Simulation summary

α-cristobalite SiO2(101) slab terminated by 4.9 single Si–OH groups per nm² of surface, etch step (*O)TiF3 + H2O(g) → *OH + TiF3(OH)(g) (H2O breaking the last Ti-O back bond; once the site has reacted with 2 HF; Ti in place of the reacting Si atom; the site also has a dative bond to *OH), 1.63 nm² surface cell | HSE06-D3(BJ)//r2SCAN+rVV10 (remark: r2SCAN+rVV10 missed its lab check on barriers; a higher saddle may lie on the way; the saddle covers only a later part of the step) | forward barrier from the adsorbed state: 0.95 eV | ΔE‡ measured from the separated reactants: 0.38 eV | overall Ea (max. rise from any state to a later one, incl. desorption): 1.34 eV